With HSE06-D3(BJ)//r2SCAN+rVV10, we obtain for bis(2,4-dimethylpentadienyl)ruthenium adsorbed on a full inhibitor layer of acetic acid (bound by AcOH + NH2* → C2H3O2* + NH3; 4.3 per nm²), less one molecule per cell, on amorphous Si3N4 with 4.3 NH2 and 4.3 NH per nm² (1.16 nm² cell) (remark: not checked against measurements; one patch of a glass that a learned potential made; the slab has a lower form) a molecular adsorption energy (negative if bound) of -0.87 eV.
With r2SCAN+rVV10, we obtain for RuO4 adsorbed on a full inhibitor layer of butyl(dimethylamino)dimethylsilane (bound by SiMe2(nBu)(NMe2) + H* → SiC6H15* + C2H7N; 0.7 per nm²) on methylated amorphous SiO2 (a model of SiOCH), with 2.8 Si-CH3 and 1.4 OH per nm² (1.45 nm² cell) (remark: not checked against measurements; one patch of a glass that a learned potential made; the slab may have a lower form) a molecular adsorption energy (negative if bound) of -0.52 eV.
Calculations on bis(ethylbenzene)molybdenum adsorbed on a full inhibitor layer of pyridine (bound by pyridine → C5H4N* + ½ H2; 4.5 per nm²), less one molecule per cell, on bare TiN(100) surface (in-plane cell area 1.78 nm²) with optB88-vdW//r2SCAN+rVV10 (remark: not checked against measurements; a structure isn't fully relaxed) yield a molecular adsorption energy (negative if bound) of -0.89 eV.
With optB88-vdW//r2SCAN+rVV10, we obtain for tricarbonyl(trimethylenemethane)ruthenium adsorbed on a full inhibitor layer of trimethoxy(propyl)silane (bound by Si(nPr)(OMe)3 + H* → SiC5H13O2* + CH4O; 2.5 per nm²) on non-crystalline HfO2 with 6.7 surface OH groups per square nanometer (in-plane cell area 1.19 nm²) (remark: not checked against measurements; one patch of a glass that a learned potential made) a molecular adsorption energy (negative if bound) of -0.67 eV.
Calculations on HfI4 adsorbed on a full inhibitor layer of butanal (bound by butanal → C4H7O* + ½ H2; 3.8 per nm²), less one molecule per cell, on clean Ru(0001) (in-plane cell area 1.57 nm²) with rev-vdW-DF2//r2SCAN+rVV10 (remark: not checked against measurements) yield a molecular adsorption energy (negative if bound) of -2.17 eV.
With r2SCAN+rVV10, we obtain for bis(cyclopentadienyl)ruthenium adsorbed on clean Mo(110) (in-plane cell area 1.12 nm²) (remark: crowded by its periodic images; the adsorbed molecule has a nearly broken bond) a molecular adsorption energy (negative if bound) of -3.90 eV.
With optB88-vdW//r2SCAN+rVV10, we obtain for bis(tert-butylimido)bis(dimethylamido)molybdenum adsorbed on non-crystalline Al2O3 with 7.2 surface OH groups per square nanometer (in-plane cell area 2.22 nm²) (remark: not checked against measurements; includes a surface proton's move; one patch of a glass that a learned potential made; the slab has a lower form) a molecular adsorption energy (negative if bound) of -1.71 eV.
With r2SCAN+rVV10, we obtain for MoOCl4 adsorbed on a full inhibitor layer of 3-hexyne (bound by hexyne → C6H9* + ½ H2; 3.4 per nm²) on clean W(110) (in-plane cell area 1.48 nm²) (remark: not checked against measurements; the adsorbed precursor is ionized, so this holds only at about one per cell) a molecular adsorption energy (negative if bound) of -1.75 eV.
With rev-vdW-DF2//r2SCAN+rVV10, we obtain for HfCl4 adsorbed on a full inhibitor layer of 1-hexyne (bound by BuCCH → C6H9* + ½ H2; 6.1 per nm²), less one molecule per cell, on clean Cu(111) (in-plane cell area 1.48 nm²) (remark: not checked against measurements; the adsorbed precursor has a lower state, perhaps behind a barrier) a molecular adsorption energy (negative if bound) of -0.47 eV.